Q: What does r2SCAN meta-GGA give for an O atom (bonded to 1 Ga and 3 Zn; 3.95 Å from the defect) at an O vacancy (charge +2; the missing O was bonded to 1 In, 1 Ga and 1 Zn; nearest metals Ga at 2.3 Å, Zn at 2.4 Å, In at 2.5 Å, Ga at 2.7 Å and Zn at 3.2 Å) in amorphous indium gallium zinc oxide with an atomic ratio of In:Ga:Zn = 1:3:6 (remark: such values missed their lab check; a learned potential made the glass)?
A: The ¹⁷O NMR quadrupolar coupling parameter C_Q is -0.90 MHz and the quadrupolar asymmetry is 0.37.

Task: estimate the rev-vdW-DF2 on r²SCAN+rVV10 geometries result for one H2O molecule on free-standing monolayer 1H-MoS2 with one S vacancy in the upper face (remark: r2SCAN+rVV10 missed its lab check on the few such cases measured).
Answer: adsorption energy (in its physisorption well on the upper side, negative if bound) -0.184 eV

Q: What does rev-vdW-DF2//r²SCAN+rVV10 give for HCl adsorbed on bare β-Si3N4(10-10) (coverage 0.76 per nm², reacted: split into Cl (on Si) and H (on N), 1 Cl-H bond opened) (remark: not checked against measurements; other products may be lower)?
A: The E$_{ads}$ for reactive adsorption from the gas phase (negative if exothermic) is -3.98 eV.

Task: estimate the PBEsol on HSE06 geometries result for Sn incorporated on the Hf sublattice (Sn$_{\mathrm{Hf}}$) in monoclinic HfO$_2$ (space group P2$_1$/c, no. 14) (charge +1, spin 1/2, about C1 symmetry, nucleus: O with 3 Hf at 2.03 to 2.16 Å, 2.82 Å from the atom with the most spin).
Answer: Fermi contact hyperfine coupling a$_{iso}$ of ¹⁷O -3.71 MHz, oxygen-17 anisotropic hyperfine constant b, defined by A∥ = a + 2b -10.5 MHz, e²qQ/h for ¹⁷O -1.09 MHz and local spin population from Voronoi analysis 0.067 electrons

Task: estimate the PBEsol on rescaled r²SCAN geometries (VASP) result for Hf_Si at the (111) intrinsic stacking fault in SiC (space group F-43m, no. 216) (defect charge 0, its bulk site taken as zero) (remark: not checked against measurements).
Answer: site energy at 0.3 Å from the fault center toward the cation face (hexagonal stacking) -0.151 eV, relative defect energy ΔE at a hexagonal (h) site 2.2 Å from the fault mid-plane towards the anion-polar face 0.014 eV and site energy at 2.8 Å from the fault center toward the cation face (cubic stacking) -0.173 eV

Q: What does PBE0-D3(BJ)/SMD//B3LYP-D4 give for the aqueous-phase reaction GeH(GeH$_3$)(SiH$_3$)-GeH$_3$ + OH⁻ (Ge–Ge cleavage, SiGe cluster model) (3 additional explicit water molecules, 1 M etchant, direct pathway without adduct formation) (remark: this method missed its lab check; ωB97M-V's barriers for Ge and SiGe are far above those from measured etch rates)?
A: The activation free energy at 25 °C (largest rise from the reactants or any earlier minimum) is 112.8 kJ/mol and the log10 of the pseudo-first-order Eyring rate constant per bond in s⁻¹ at 25 °C and 1 mol/L etchant is -7.0.

Q: What does r²SCAN+rVV10 give for P21/c-phase HfO$_2$ with 6.25% of cation sites Y, 3.12% of cation sites Ce and 1.56% of O sites vacant to compensate charge (fully relaxed, single Hf$_{29}$Y$_2$CeO$_{63}$ SQS)?
A: The effective coordination number (ECN) of O is 3.4 and the d$_{mean}$(O), bond length is 2.135 Å.

Task: estimate the r²SCAN+rVV10//rev-vdW-DF2 result for Rh(CH$_3$)(CO)$_2$* dissociation into Rh(CO)$_2$* and CH$_3$* on Rh(111) (remark: the same calculation in rev-vdW-DF2 missed its lab check; the slab's lower magnetic state isn't used).
Answer: E$_a$ from the adsorbed reactant 0.26 eV

Q: What does HISS give for V_O near the a-Al$_2$O$_3$/a-In$_3$GaZn$_2$O$_8$ interface (site with 1 Ga, 1 In and 1 Zn neighbors in amorphous In$_3$GaZn$_2$O$_8$, 2.8 Å away from interface 2, electron chemical potential at the a-In$_3$GaZn$_2$O$_8$ VBM, with respect to O$_2$ molecules) (remark: one site in one model; includes a wider rearrangement of the stack; not converged with the cell's size; a lower structure may be missing; not checked against measurements)?
A: The formation energy (q = +2) is -2.79 eV.

Task: estimate the HSE06 hybrid DFT result for migration of the P interstitial in cubic GaAs (path: the lowest for long-range travel, charge +1).
Answer: activation energy for migration 0.72 eV

Task: estimate the ωB97M-V/C-PCM//B3LYP-D4 result for HF attack on a GeCl(OH)$_2$-OGeH$_3$ cluster representing GeO$_2$ with Ge–O bond rupture in aqueous medium (plus 3 explicit H2O, etchant conc. 1 M, proceeding associatively) (remark: this method missed its lab check).
Answer: G$_{rel}$ of the product complex (25 °C, reference: infinitely separated reactants) 7.7 kJ/mol

Task: estimate the HSE06 on r²SCAN geometries result for an In atom (bonded to 6 O; 3.14 Å from the defect) at interstitial H (charge +1; as a hydroxyl; nearest metals Ga at 2.3 Å, Zn at 2.6 Å, Zn at 2.7 Å, Ga at 2.9 Å and In at 3.1 Å) in amorphous InGaZnO4 of low density (5.53 g/cm³) (remark: such values missed their lab check, which had only other elements; a learned potential made the glass).
Answer: ¹¹⁵In quadrupolar coupling constant C_Q 257 MHz

Task: estimate the rev-vdW-DF2 result for the reaction MoH2Cp2(g) + 2/3 Si3H8(g) → MoSi2(s) + CpH(g) + 5/2 C2H2(g) + 19/6 H2(g) (remark: this method missed its lab check, putting depositions too far uphill).
Answer: reaction energy (electronic) 3.55 eV, free energy of reaction, ΔG$_r$, at 200 °C and a partial pressure of 1 bar for each gas 0.01 eV, free energy of reaction, ΔG$_r$, at 300 °C and a partial pressure of 1 bar for each gas -0.66 eV and free energy of reaction, ΔG$_r$, at 400 °C and a partial pressure of 1 bar for each gas -1.34 eV

Task: estimate the transition-state theory on optB88-vdW//r²SCAN+rVV10 (no better than guessing on published processes) result for the initial uptake of bis(ethylcyclopentadienyl)ruthenium after the inhibitor hexanethiol (100 Pa; a layer with a one-molecule gap in each cell wherever it stays) on bare Cu(111) versus methylated amorphous SiO2 (a model of SiOCH), with 2.8 Si-CH3 and 1.4 OH per nm² (precursor at 10 Pa) (remark: r2SCAN+rVV10 missed its lab check on sticking probabilities; first steps on ideal surfaces, not a film's selectivity; one patch of a glass that a learned potential made; the limits are for a further step that takes 1 s or no time; the slab may have a lower form; this approach missed its lab check on selectivity; uptake on Cu(111) is rough; uptake on SiOCH may be too high).
Answer: lower limit of log10 of the uptake-rate ratio Cu(111)/SiOCH at 150 °C -15.9 and orders of magnitude by which uptake on Cu(111) is faster than on SiOCH at 150 °C, upper limit -12.2

Q: What does RPBE//rev-vdW-DF2 give for CC(CF$_3$)O* → CF$_3$CO* + C* on Ir(111)?
A: The E$_a$ from the adsorbed reactant is 0.63 eV.

Task: estimate the ωB97M-V//ωB97X-D3(BJ) result for gaseous ScHEt2 (name: diethylhydridoscandium).
Answer: Sc(3d) character of the attached electron's orbital in the anion's rearranged structure 39 %, Sc(4s) character of the attached electron's orbital in the anion's rearranged structure 29 %, fraction of the rearranged anion's excess-electron orbital lying outside the occupied free-atom shells 26 % and √⟨r²⟩ for the orbital holding the added electron in the rearranged anion 2.2 Å

Task: estimate the HSE06 ΔSCF on r²SCAN geometries result for an O atom (neighbours Ga at 1.85 Å (which has 5 O), Ga at 1.89 Å (5 O), Ga at 1.89 Å (5 O); 3.82 Å from the defect) at an O vacancy holding one H (charge -1; as H on metal; the missing O was bonded to 2 Ga and 1 Zn; nearest metals Ga at 1.2 Å, Ga at 1.8 Å, Zn at 2.5 Å, Ga at 3.3 Å and Ga at 3.3 Å) in amorphous Ga-Zn-O with Ga:Zn = 5:1 (remark: not checked against measurements; a learned potential made the glass; metals trap two of the electrons, and in HSE06 such forms are almost never as stable as charge +1; without the cell's charged background, about 0.2 eV higher per unit of positive charge).
Answer: O 1s BE shift vs. mean O BE of the defect-free film -0.21 eV

Task: estimate the HSE06 on r²SCAN+rVV10 geometries result for a slab model of the tetragonal ZrO$_2$ (110) surface (P42/nmc, free-standing, 2 cation layers) (Miller indices refer to a 3.6 × 3.6 × 5.2 Å cell, 2 O per 26 Å² cell on each surface replaced by 2 F each) (remark: not checked against measurements; the film left that phase as it relaxed, and what it became depends on the search; the bare film was held to its symmetry).
Answer: reaction energy relative to the bare film per O replaced by 2 F, consuming HF and releasing H$_2$O (negative if favorable) -3.384 eV

Q: What does r²SCAN-D4//ωB97X-D3(BJ) give for the gas-phase dissociative ionization e⁻ + MoMe(CO) → Mo(CO)⁺ + CH3 + 2 e⁻ (remark: not checked against measurements)?
A: The thermodynamic threshold energy at 0 K is 9.05 eV.

Task: estimate the r2SCAN meta-GGA result for zinc blende AlN doped with 25% Lu on the cation sites (fully relaxed, single Al$_{36}$Lu$_{12}$N$_{48}$ SQS) (remark: not checked against measurements).
Answer: unit-cell edge length a 4.553 Å

Q: What does r2SCAN meta-GGA give for substitutional Zn (Zn$_{\mathrm{C}}$) in C (space group Fd-3m, no. 227)?
A: The Bader charge of the Zn atom in charge state 0 is 0.91 e, the Bader charge of the Zn atom in charge state -1 is 0.87 e and the Bader charge of the Zn atom in charge state -2 is 0.83 e.

Task: estimate the transition-state theory on rev-vdW-DF2//r²SCAN+rVV10 result for the reaction Ru(EtCp)2 → C14H17Ru* + H* (by C-H scission, on the surface's metal atoms; Ru(EtCp)2 = bis(ethylcyclopentadienyl)ruthenium) at a full inhibitor layer of trimethoxy(propyl)silane (bound by Si(nPr)(OMe)3 → SiC5H13O2* + CH3O*; 1.7 per nm²), less one molecule per cell, on TiN(100) (clean surface) (cell footprint 1.78 nm², gas pressure set to 10 Pa) (remark: not checked against measurements; a higher saddle may lie on the way; from a constrained structure, not a true saddle; its electronic state is in doubt; other bonds change too; with estimated vibrations).
Answer: Arrhenius activation energy for reaction from the adsorbed state (250 °C) 1.04 eV, log k (base 10, k in s⁻¹) for the surface reaction from the adsorbed state at 250 °C 3.5 and log10 of the reactive uptake coefficient at 250 °C -7.9

Q: What does PBE0-D3(BJ) give for the gas-phase reaction SiF(CH3)3 → SiF(CH2)(CH3)2 + H (remark: not checked against measurements)?
A: The reaction enthalpy at 298 K is 413.5 kJ/mol and the molar reaction entropy at 298 K, 1 bar is 135 J/(mol K).

Q: What does RPBE give for a Mo-vacancy complex (Mo$_{\mathrm{Cu}}$–V$_{\mathrm{Cu}}$) in fcc Cu (most stable configuration on the diffusion path) (remark: a rival form or path lies close; the same calculation in PBEsol missed its lab check)?
A: The trace of the relaxation volume tensor is 0.9 Å3.

Task: estimate the r2SCAN meta-GGA result for the tetragonal P42/nmc phase of HfO$_2$ with Si on 3.12% of the cation sublattice and charge-uncompensated vacancies on 3.12% of the O sublattice (fully relaxed, single Hf$_{31}$SiO$_{62}$ SQS) (remark: the same calculation in r2SCAN+rVV10 missed its lab check; the tetragonal cell has distorted in this method).
Answer: energy relative to the polar o-phase (Pca2_1) 33.6 meV per formula unit

Task: estimate the ωB97M-V//ωB97X-D3(BJ) result for formation of the SH⁻ fragment ion from gas-phase As(SH)$_2$⁻ by neutral loss of As(SH) (remark: not checked against measurements).
Answer: dissociation energy D_0 2.02 eV

Task: estimate the ωB97M-V/C-PCM//B3LYP-D4 result for the aqueous-phase hydrolysis of the Si-O linkage by H$_3$O⁺ in the Si(OH)$_2$F-OSiH$_3$ cluster representing SiO$_2$ (no further explicit waters, etchant at 1 mol/L, associative path) (remark: this method missed its lab check; the change with temperature is unreliable; with so few waters the separated reactants lie too high, so the etchant seems too reactive).
Answer: log10 of the pseudo-first-order Eyring rate constant per bond in s⁻¹ at 80 °C and 1 mol/L etchant 1.6 and log10 of the pseudo-first-order Eyring rate constant per bond in s⁻¹ at 160 °C and 1 mol/L etchant 2.6

Task: estimate the HSE06-D3//r²SCAN+rVV10 result for SiH2(NHtBu)2 adsorbed on bare Si(100), with buckled dimers (p(2×2)) (intact molecule, surface coverage 0.42 nm^-2) (remark: the same calculation in r2SCAN+rVV10 missed its lab check; at best metastable, as a reacted form is lower in r2SCAN+rVV10).
Answer: adsorption energy (negative if bound) -2.19 eV

Task: estimate the r²SCAN ΔSCF result for an O atom (bonded to 1 Ti at 1.92 Å and 3 Hf at 2.19 to 2.43 Å; bonded to the added Ti; 4.2 Å into the monoclinic HfO2(010) from the electrode's outer plane) at Ti on Hf's site (3.2 Å into the monoclinic HfO2(010) from the electrode's outer plane) in a stack of monoclinic HfO2(010) between TiN(001) electrodes with 3.7 more O per nm² (remark: atoms' shifts narrowly missed their lab check; one small model of the interface).
Answer: O 1s core-level shift relative to the same atom in the defect-free structure 0.06 eV

Q: What does DFT-LDA give for a 5-layer stack of WS2 in AbA CaC BcB CaC AbA stacking (site letters run upward through the stack, cations lowercase and anions uppercase) (remark: not checked against measurements)?
A: The lattice constant set equal to that of the freestanding monolayer is 3.131 Å, the electrostatic potential step Δφ across the slab (vacuum above minus below) is 0.0 mV and the 2D sheet polarization normal to the plane (positive toward the top) is 0.000 pC/m.

Q: What does transition-state theory on r²SCAN+rVV10 give for the reaction O-InMe2* + H2O → O-InMe(OH)* + CH4 (co-reactant's ligand exchange; following O-H* + InMe3 → O-InMe2* + CH4; the grafted In is bonded to one O and one OH of the surface) on hydroxylated rutile-phase SnO$_2$(110) bearing 4.7 terminal and 4.7 bridging OH groups per nm² (A = 1.29 nm² per surface cell) (remark: this method missed its lab check on barriers; a lower path may exist; sensitive to the slab's thickness)?
A: The log10(rate/s⁻¹) per free site from the gas at 1 Torr, 100 °C is -0.8, the log10(rate/s⁻¹) per free site from the gas at 1 Torr, 200 °C is -0.1, the log10(rate/s⁻¹) per free site from the gas at 1 Torr, 300 °C is 0.4, the log10(rate/s⁻¹) per free site from the gas at 1 Torr, 400 °C is 0.7, the base-10 logarithm of the rate constant (s⁻¹) at 100 °C, with the adsorbed state as the initial state is 0.5 and the base-10 logarithm of the rate constant (s⁻¹) at 200 °C, with the adsorbed state as the initial state is 3.3.

Task: estimate the RPBE result for substitutional Mo (Mo$_{\mathrm{Ti}}$) in alpha-Ti (remark: the same calculation in PBEsol missed its lab check).
Answer: trace of the relaxation volume tensor -2.4 Å3, slope of the defect formation energy versus biaxial strain in the (001) plane (tensile positive) 14 meV/%, minimum ∂E$_{form}$/∂ε over orientations, uniaxial tension along [100] with lateral relaxation -43 meV/% and maximum ∂E$_{form}$/∂ε over orientations, uniaxial tension along [100] with lateral relaxation 28 meV/%